DFT results

Formula  Symmetry  Case  Theory  Remark  Result
Fe2LaSi2  I4/mmm, No. 139  -  r2SCAN+SOC  -  magnetocrystalline anisotropy energy per unit volume 0.097 MJ/m³; magnetocrystalline anisotropy (MCA) 0.026 meV per magnetic atom
Ce2FS3  Ibam, No. 72  -  hybrid DFT (HSE06)  -  theoretical band gap E_g 1.05 eV
IrLa3PtRhSn3  P-6, No. 174  Ir-193 Moessbauer spectrometry  DFT (r2SCAN)  -  quadrupole splitting ΔE_Q of Ir 7.21 mm/s; electric field gradient V_zz at Ir 46.7 ×10²¹ V/m²; asymmetry parameter η of the Ir EFG tensor 0.00
stibnite antimony(III) sulfide  Pnma, No. 62  substitutional Cr impurity at the Sb site, on the 4c site with fractional coordinates (0.35, 0.25, 0.97)  r2SCAN+rVV10 with HSE06 band edges  -  zero-phonon line for hole capture in charge state -1 1.36 eV; Franck–Condon shift for hole capture at charge -1 0.53 eV; average phonon energy ⟨ħω⟩ for hole trapping at a defect of charge -1 28 meV; Huang–Rhys factor (lower bound) for hole capture in the -1 charge state 19.2; classical activation energy for non-radiative capture of a hole by the defect with charge -1 0.32 eV; vertical emission energy for radiative hole capture by the -1 state 0.83 eV
Bi2Fe4O9  Pbam, No. 55  -  DFT (r2SCAN)  -  Weiss constant θ -1130 K
BaH5Ir  Pna21, No. 33  Ir-193 Moessbauer spectrometry  DFT (r2SCAN)  -  quadrupole splitting ΔE_Q of Ir -4.42 mm/s; electric field gradient V_zz at Ir -28.4 ×10²¹ V/m²; asymmetry parameter η of the Ir EFG tensor 0.23
amorphous Cu60B22W18  -  -  DFT (r2SCAN)  a learned potential made the glass; the density missed its lab check  Young's modulus of elasticity 124.857 GPa; mean coordination by solid-angle shells 11.660; mean bond length by solid-angle shells 2.506 Å
GaIrZr2  P21/m, No. 11  -  DFT (r2SCAN)  -  electric field gradient V_zz at Ir 26.4 ×10²¹ V/m²; asymmetry parameter η of the Ir EFG tensor 0.04; magnitude of e²qQ/h at the Ir site 521 MHz; highest Ir NQR frequency 260 MHz
PdSi (111) (MnP structure) with a Cd (0001) overlayer  -  -  r2SCAN+rVV10  -  metal–substrate work of adhesion W_a (not exceeding 2σ_metal) 1.00 J/m2
Pt2RuZr  P4/mmm, No. 123  -  DFT (r2SCAN)  -  magnitude of e²qQ/h at the Ru site 38.8 MHz; highest Ru NQR frequency 11.6 MHz; electric field gradient V_zz at Pt 5.96 ×10²¹ V/m²; asymmetry parameter η of the Pt EFG tensor 0.43
Ba2DyO6Sb  Fm-3m, No. 225  substitutional K impurity at the Ba site, at the allowed chemical potentials that minimize its formation energy  r2SCAN with HSE06 band edges  further charges may be stable  defect formation energy at mid-gap -0.93 eV
Fe5Sn  C2/m, No. 12  -  r2SCAN+SOC  -  Sn orbital moment for magnetization along [102] 0.005 μ_B
As2Se2Te  C2/m, No. 12  -  r2SCAN+rVV10 and r2SCAN  -  electron polaron mass 0.22 mₑ
M-terbium orthotantalate  -  substitutional W impurity at the Ta site, at the allowed chemical potentials that minimize its formation energy  r2SCAN with HSE06 band edges  further charges may be stable  defect formation energy at mid-gap -0.73 eV
dicalcium plumbide (Ca2Pb)  Pnma, No. 62  missing Pb atom  hybrid DFT (HSE06)  -  (+2/+1) defect level above the top of the valence band 0.00 eV; (+2/+1) defect level below the bottom of the conduction band 0.36 eV; (+1/0) defect level above the top of the valence band 0.24 eV; (+1/0) defect level below the bottom of the conduction band 0.12 eV
Fr2NaCdF6  Fm-3m  -  hybrid DFT (HSE06)  -  theoretical band gap E_g 0.49 eV
Li2Cr2PaO7  Cm  -  r2SCAN+U  -  magnetisation μ_0M 0.44 T
WS2 on BiTeBr  -  -  r2SCAN+rVV10  -  potential step due to the interface dipole -0.001 eV
film of ScAl3N4 (010) (Cm) [wurtzite (11-20)] on GeSb2Te4 (0001) (R-3m)  -  -  r2SCAN+rVV10 with HSE06 band edges  this method missed its lab check  conduction band offset ΔE_c (positive if lower in GeSb2Te4) 3.37 eV
Be2PN3  Cmc21  -  DFT (r2SCAN)  -  ferroelectric switching barrier (upper bound) 303 meV per atom; polar well depth ΔE per atom (upper bound) 203 meV per atom; upper limit on the intrinsic ferroelectric switching field E_sw 104 MV/cm; energy difference ΔE (non-polar reference minus polar structure) 203 meV per atom
AlMn6Si  P4/mmm, No. 123  -  r2SCAN+SOC  -  magnetocrystalline anisotropy energy per unit volume 1.47 MJ/m³; magnetocrystalline anisotropy field μ₀H_A 11 T
Ag2CoCr2S6  C2/m, No. 12  -  r2SCAN+SOC  -  magnetocrystalline anisotropy energy per unit volume 0.18 MJ/m³; magnetocrystalline anisotropy (MCA) 0.12 meV per magnetic atom; magnetocrystalline anisotropy field μ₀H_A 1.7 T; hardness parameter κ 1.75; theoretical (BH)_max 15 kJ/m³
AuPuRbTe3  Cmcm, No. 63  -  r2SCAN+rVV10  -  magnitude of e²qQ/h at the Au site 68.2 MHz; highest Au NQR frequency 34.5 MHz
BaIrO5  P-1, No. 2  -  DFT (r2SCAN)  -  magnitude of e²qQ/h at the Ir site 132 MHz; highest Ir NQR frequency 69.2 MHz
B2FeTa2  Immm, No. 71  -  r2SCAN+SOC  -  m_orb(Ta) for M ∥ b 0.002 μ_B; m_orb(B) for M ∥ b 0.000 μ_B; Ta orbital moment for magnetization along the a axis 0.009 μ_B; B orbital moment for magnetization along the a axis -0.003 μ_B
Ga5P3SSe2  Pmm2, No. 25  -  DFT (r2SCAN)  -  √⟨u²⟩ per Cartesian component for Ga at 298 K 0.092 Å; √⟨u²⟩ per Cartesian component for P at 298 K 0.084 Å; √⟨u²⟩ per Cartesian component for Se at 298 K 0.094 Å; √⟨u²⟩ per Cartesian component for S at 298 K 0.111 Å
CaMg14NiO16  Pmmm, No. 47  -  DFT (r2SCAN)  -  velocity of the slowest spin waves 0.58 km s⁻¹
Ca2Ni16Zn  R3m, No. 160  -  r2SCAN+SOC  -  magnetocrystalline anisotropy energy per unit volume 0.59 MJ/m³; magnetocrystalline anisotropy (MCA) 0.054 meV per magnetic atom; magnetocrystalline anisotropy field μ₀H_A 3.3 T; hardness parameter κ 1.93; theoretical (BH)_max 39 kJ/m³
AgMoO8S2  C2/m, No. 12  -  r2SCAN+U  -  hole eff. mass (11° from c) 4.6 mₑ; m_h* (∥ b) 11 mₑ; effective mass of holes at 11° to the bc-plane normal 19 mₑ
Sr2Pt2Au  Immm  -  DFT (r2SCAN)  -  electric field gradient V_zz at Au 31.9 ×10²¹ V/m²; asymmetry parameter η of the Au EFG tensor 0.81; magnitude of e²qQ/h at the Au site 422 MHz; highest Au NQR frequency 232 MHz
Ag3Au2Pd2  C2/m, No. 12  -  DFT (r2SCAN)  -  magnitude of e²qQ/h at the Au site 49.0 MHz; highest Au NQR frequency 26.5 MHz
Co2Pt2V3  Cmmm, No. 65  -  DFT (r2SCAN)  -  minimum Co–Co interatomic distance 2.28 Å; nearest-neighbour V–Co distance 2.52 Å; nearest-neighbour Co–Pt distance 2.53 Å; minimum V–V interatomic distance 2.69 Å